Computed values

With r²SCAN on HSE06 geometries, we obtain for the point defect W_i in zinc-blende gallium arsenide (charge +3, spin 3/2, about Td symmetry, nucleus: As with 4 Ga at 2.51 to 2.53 Å and 1 W at 2.81 Å, 2.81 Å from the atom with the most spin, mean of 6 alike) (remark: the isotropic part lacks core polarization; in a test radical the isotropic part was over 25% off the all-electron value) a ⁷⁵As isotropic hfcc of 8.81 MHz and an axial component T of the As-75 hyperfine tensor (A∥ = a_iso + 2T) of 12.0 MHz.